| crystal | space group | method | C33 [GPa] | C44 [GPa] | C66 [GPa] |
|---|---|---|---|---|---|
| LaAuSb2 | P4/nmm | HSE06+D3 | 112 | 45.2 | 65.8 |